Computed values

At the r2SCAN+rVV10//rev-vdW-DF2 level, the reaction Rh(cyclo[CCHCHCHCH])* → Rh* + cyclo[CCHCHCHCH]* on Si-terminated MnP-type RhSi(011) (axes b < a < c) precovered with 15.2 Si per nm² (1.58 nm² cell) (remark: the same calculation in rev-vdW-DF2 missed its lab check on clean surfaces' barriers; the surface itself rearranges; an adsorbed state may be short-lived; the saddle has no imaginary mode on a rigid slab) shows an activation energy from the adsorbed reactant of 1.58 eV.
At the RPBE//rev-vdW-DF2 level, SiH₃Cl* → SiH₃* + Cl* on a RuSi(110) slab (CsCl type, Ru/Si-terminated) with a preadsorbed Cl coverage of 7.2 nm⁻² (simulation cell of 0.97 nm² in the surface plane) (remark: the layer rearranges into a higher form than its reference, and a lower one may exist; the saddle has no imaginary mode on a rigid slab; the surface itself rearranges; the reactant is unbound in this method, so this means little) shows an activation energy from the adsorbed reactant of 1.15 eV.
At the rev-vdW-DF2 level, the reaction Mo(N(CH3)2)4* → Mo(N(CH3)2)3* + N(CH3)2* on Mo(321) precovered with 5.4 CH3 per nm² (simulation cell of 1.67 nm² in the surface plane) (remark: this method missed its lab check on clean surfaces' barriers; the layer rearranges into a higher form than its reference, and a lower one may exist; the search may have missed a lower arrangement of the layer) shows an activation energy from the adsorbed reactant of 0.11 eV and an Ea,app (from the gas-phase reactant) of -2.12 eV.
At the rev-vdW-DF2 level, oxygen loss from adsorbed MoOBr₄ (MoOBr₄* → MoBr₄* + O*) on the Mo/Si-terminated (110) slab of tetragonal MoSi₂ (remark: this method missed its lab check) shows an activation energy from the adsorbed reactant of 0.72 eV and an Ea,app (from the gas-phase reactant) of -4.85 eV.
At the optB88-vdW//rev-vdW-DF2 level, *Si₃H₈ decomposition to *SiH₃SiH₂ + *SiH₃ over the Si-terminated (110) facet of Mo₃Si already covered by 14.8 F adatoms per nm² (simulation cell of 1.35 nm² in the surface plane) (remark: the same calculation in rev-vdW-DF2 missed its lab check on clean surfaces' barriers; the surface itself rearranges; the layer rearranges into a lower form than its reference; it may split as it lands; the layer has a lower arrangement that the search missed; counts from the reactant's rearranged layer; the top may be too high, as its layer is in a higher form than the reactant's; may include a further rebuilding of the surface; the barrier may be too low, as DFT didn't follow the whole path; an earlier saddle may be higher) shows an activation energy from the adsorbed reactant of 3.21 eV.
At the rev-vdW-DF2 level, the reaction CH3C(CH2)NCHCH* → CH2C(CH2)NCHCH* + H* on Ni/Si-terminated NiSi(010) (axes b < a < c) (remark: this method missed its lab check) shows an activation energy from the adsorbed reactant of 0.75 eV.
According to optB88-vdW//rev-vdW-DF2, the reaction CH3C(CH)O* → CH3CO* + CH* on Pt(111) (remark: the same calculation in rev-vdW-DF2 missed its lab check) has an activation energy from the adsorbed reactant of 0.90 eV.
According to optB88-vdW//rev-vdW-DF2, the elementary step CHCHC(CC)CC* → CCHC(CC)CC* + H* at the Al/Ru-terminated (110) surface of RuAl (remark: the same calculation in rev-vdW-DF2 missed its lab check) has an activation energy from the adsorbed reactant of 0.33 eV.
At the optB88-vdW//rev-vdW-DF2 level, the reaction Cu(P(CH3)3)(Cp)* → Cu(P(CH3)3)* + (Cp)* on Al-terminated θ-CuAl2(001) precovered with 3.3 (Cp) per nm² (simulation cell of 1.83 nm² in the surface plane) (remark: the same calculation in rev-vdW-DF2 missed its lab check on clean surfaces' barriers; the barrier may be far too high, as the path may not begin at the reactant's lowest pose; the surface itself rearranges; the layer rearranges into a higher form than its reference, and a lower one may exist; the search may have missed a lower arrangement of the layer) shows an activation energy from the adsorbed reactant of 0.36 eV.
At the optB88-vdW//rev-vdW-DF2 level, Ir(hfac)(CO)₂* → Ir(CF₃C(O)CC(CF₃)O)(CO)₂* + H* on Ir(211) at 7.7 CO per nm² precoverage (1.82 nm² cell, hfac: hexafluoroacetylacetonate) (remark: the same calculation in rev-vdW-DF2 missed its lab check on clean surfaces' barriers; it may split as it lands) shows an activation energy from the adsorbed reactant of 1.63 eV.
At the RPBE//rev-vdW-DF2 level, the reaction RhCp(CO)* → Rh(CO)* + (Cp)* on Rh(100) (remark: a ligand is bound by another atom than usual; an adsorbate's ring lies on the surface, and has nearly left its metal) shows an activation energy from the adsorbed reactant of 0.45 eV.
At the optB88-vdW//rev-vdW-DF2 level, *CH₂CO → *CHCO + *H over Cu(111) (remark: the same calculation in rev-vdW-DF2 missed its lab check) shows an activation energy from the adsorbed reactant of 1.03 eV and an Ea,app (from the gas-phase reactant) of 0.61 eV.
According to r2SCAN+rVV10//rev-vdW-DF2, the reaction SiH₃N(CH₃)₂* → N(CH₃)₂* + SiH₃* on Co/Si-terminated CoSi(100) precovered with 2.6 acac per nm² (1.56 nm² cell, acac: acetylacetonate) (remark: the same calculation in rev-vdW-DF2 missed its lab check on clean surfaces' barriers; it may split as it lands; the energy of spin polarization is rev-vdW-DF2's; only an estimate, as no saddle converged; the slab's lower magnetic state isn't used) has an activation energy from the adsorbed reactant of 1.46 eV.
At the RPBE//rev-vdW-DF2 level, the reaction Ru(CH2CHCHCH2)(PhEt)* → Ru(PhEt)* + CH2CHCHCH2* on Ru(0001) precovered with 7.5 CO per nm² (1.59 nm² cell, PhEt: ethylbenzene) (remark: an adsorbate's ring lies on the surface, and has nearly left its metal; an adsorbed state may be short-lived; a lower path may have been missed; only an estimate, as no saddle converged; the reactant is unbound in this method, so this means little) shows an activation energy from the adsorbed reactant of 0.37 eV.
At the r2SCAN+rVV10//rev-vdW-DF2 level, the reaction SiF2N(CH3)2* → N(CH3)2* + SiF2* on Si-terminated ZrSi2(021) (axes c < a < b) (remark: the same calculation in rev-vdW-DF2 missed its lab check) shows an activation energy from the adsorbed reactant of 0.86 eV.
At the rev-vdW-DF2 level, AlCl₃I* → AlCl₂I* + Cl* on Al/Cu-terminated η2-CuAl(001) (axes b < c < a) (remark: this method missed its lab check) shows an activation energy from the adsorbed reactant of 0.00 eV.